Simulation summary

RPBE-D3//r²SCAN+rVV10 run on AsH3 on an unpassivated rutile SnO2(110) surface, coverage 0.78 per nm², reacted: split into AsH2 (on O) and H (on O), 1 As-H bond opened (remark: not checked against measurements; electrons probably enter the slab's conduction band, so it's sensitive to the cell and method; depends on the slab's thickness; other products may be lower) finished: reactive adsorption energy from the gas (negative if exothermic) = -1.91 eV
transition-state theory on HSE06-D3(BJ)//r²SCAN+rVV10 run on amorphous HfO2 with 6.7 OH per 100 Å² of surface, reaction O-H* + Hf(NMe2)4 → O-Hf(NMe2)3* + HNMe2 (Hf(NMe2)4 = tetrakis(dimethylamido)hafnium) at a full inhibitor layer of aniline (bound by aniline + OH* → C6H6N* + H2O; 4.2 per nm²), less one molecule per cell,, A = 1.19 nm², P = 10 Pa (remark: not checked against measurements; a surface atom is drawn up, over an unknown barrier; an unconfirmed saddle; one patch of a glass that a learned potential made; with estimated vibrations) finished: log10 of the site-normalized net reaction rate in s⁻¹ at 150 °C, with competing channels neglected = -10.7, log10 of the site-normalized net reaction rate in s⁻¹ at 250 °C, with competing channels neglected = -9.8, log10 of the site-normalized net reaction rate in s⁻¹ at 350 °C, with competing channels neglected = -9.2
transition-state theory on RPBE//r²SCAN+rVV10 run on amorphous InGaZnO4 with 6.9×10¹⁴ OH/cm², reaction O-SiH2(NEt2)* + H2O → O-SiH2(OH)* + HNEt2 (co-reactant's ligand exchange; following O-H* + SiH2(NEt2)2 → O-SiH2(NEt2)* + HNEt2; the grafted Si is bonded to one O of the surface), A = 1.16 nm² per surface cell (remark: r2SCAN+rVV10 missed its lab check on barriers; a lower path may exist; one patch of a glass that a learned potential made) finished: log10 k (s⁻¹) for barrier crossing from the adsorbed state, 300 °C = 4.9, log10 k (s⁻¹) for barrier crossing from the adsorbed state, 400 °C = 5.9
LAK on r²SCAN geometries run on amorphous In-Ga oxide (In:Ga = 3:1), In atom (bonded to 6 O at 2.05 to 2.31 Å), defect-free, quenched sample 1 (remark: such values missed their lab check, which had only other elements; a learned potential made the glass) finished: ¹¹⁵In quadrupole coupling C_Q (eQV_zz/h) = -241 MHz